Compound	Symmetry	System	Method	Remark	Result
pristine ruthenium (0001) substrate	-	surface Ru atom (bonded to 9 Ru, and to Pt of the adsorbate; level with the adsorbate-free surface's top heavy atom; one of 3 alike) beside intact adsorbed Pt(MeCp)Me3, coverage 0.99 per nm²	PBEsol ΔSCF on r2SCAN+rVV10 geometries	its lab check passed, but had no case like this; partly dissociated, with a bond stretched by over 18%; at best metastable, as a reacted form is lower	core-level Ru 3d5/2 binding energy (from the Fermi level, calibrated to one measured line) 279.74 eV; core-level Ru 3d5/2 binding-energy shift (relative to the substrate's own line) -0.25 eV
Al2O3 (amorphous, 7.2 surface OH per nm²)	-	C atom (in a molecule with no bond to the surface; bonded to 2 H, C and Ru; one of 2 alike) of intact adsorbed tricarbonyl(2,3-dimethylbutadiene)ruthenium, coverage 0.90 per nm²	r2SCAN ΔSCF on r2SCAN+rVV10 geometries	its lab check passed, but had no case like this; one small patch, and a learned potential made the glass; the surface is metastable, as it has a lower form	core-level C 1s binding energy (from the vacuum level of the adsorbate-free surface, calibrated to one measured line) 289.36 eV
pristine palladium (111) substrate	-	surface Pd atom (bonded to 9 Pd, and to Si of the adsorbate; level with the adsorbate-free surface's top heavy atom; one of 5 alike) beside reacted Si2Cl6 (split into Cl3Si (on Pd), 2 × Cl (on Pd) and ClSi (on Pd)), coverage 0.95 per nm²	r2SCAN ΔSCF on r2SCAN+rVV10 geometries	its lab check passed, but had no case like this; other products may be lower	core-level Pd 3d5/2 binding energy (from the Fermi level, calibrated to one measured line) 335.41 eV; core-level Pd 3d5/2 binding-energy shift (relative to the substrate's own line) 0.33 eV; initial-state part of the Pd 3d5/2 shift (relative to the substrate's own line) -0.11 eV; final-state (screening) part of the Pd 3d5/2 shift (relative to the substrate's own line) 0.44 eV
germanium (Ge)	-	substitutional carbon adjacent to substitutional antimony, at the measured lattice, charge +1, C3v symmetry, local vibrational mode: the 2nd highest of 2	PBEsol	-	harmonic wavenumber (64-site cell, one k-point) 466 cm-1
gaseous Ti(CH2Ph)Cl3	-	name: (benzyl)trichlorotitanium	ωB97M-V//ωB97X-D3(BJ)	-	C 2p share of the orbital emptied by vertical ionization 80 %; Ti 3d share of the orbital emptied by vertical ionization 11 %; Cl 3p share of the orbital emptied by vertical ionization 4 %; root-mean-square radius of the orbital emptied by vertical ionization 2.3 Å
zinc blende boron nitride	-	oxygen-on-nitrogen substitution adjacent to a silicon-on-boron substitution, charge 0	r2SCAN	-	Bader charge of B (mean over 3 atoms 3.0 Å from the defect's centre) 2.20 e; Bader charge of N (mean over 2 atoms 3.0 Å from the defect's centre) -2.21 e; Bader charge of B (mean over 2 atoms 4.2 Å from the defect's centre) 2.20 e
amorphous Ga-Zn-O with Ga:Zn = 5:1	-	O atom (bonded to 3 Ga; 2.70 Å from the defect) at an O vacancy holding one H (charge +1; as H on metal; the missing O was bonded to 2 Ga and 1 Zn; nearest metals Ga at 2.0 Å, Ga at 2.0 Å, Zn at 2.6 Å, Ga at 3.1 Å and Ga at 3.3 Å)	LAK on r2SCAN geometries	such values missed their lab check; a learned potential made the glass	quadrupole coupling C_Q of ¹⁷O 4.46 MHz
InGaZnO4 (space group R3m) doped with 1.4×10²¹ cm⁻³ P on 11.1% of the Ga sites	-	crystal with Ga and Zn in separate layers, periodic array of neutral dopants, at the undoped r2SCAN lattice, site symmetry m, no spin-orbit coupling	LAK on r2SCAN geometries	not checked against measurements; another form is close in energy, and other methods may prefer it	dopant scattering potential for electrons (rms matrix element times cell volume, between states 0.73 Å⁻¹ apart and 1.51 eV from the band edge) 9 eV Å³
amorphous In-Ga-O with In:Ga = 2:1	-	In atom (bonded to 6 O at 2.13 to 2.32 Å), defect-free, quenched sample 7	HSE06 on r2SCAN geometries	such values missed their lab check, which had only other elements; a learned potential made the glass	quadrupole coupling C_Q of ¹¹⁵In -196 MHz
interfacial Si dangling bond with two Si and one Ge neighbours at SiO2 on Si0.5Ge0.5(001) coherently strained to Si	-	0.8 Å into the Si0.5Ge0.5 from interface 2, total charge 0, reaction: Si-H + H2O → Si-OH + H2	HSE06	one path at one site in one model; not checked against measurements	forward barrier 1.25 eV; reverse barrier 1.38 eV; reaction energy (final less initial state) -0.13 eV
hexagonal cadmium(II) sulfide (CdS)	#186	wurtzite structure, in shear on (0001) along [1-100], other stresses relaxed	PBEsol	not checked against measurements	engineering shear strain at the peak stress 28 %
cubic aluminum (Al)	#225	Ti-B pair (Ti on Al's site and interstitial B), 108-site supercell	PBEsol on rescaled r2SCAN geometries	not checked against measurements; the interaction reaches far, so further shells and periodic images may matter	binding energy (of the most stable configuration found, positive if they attract) 0.297 eV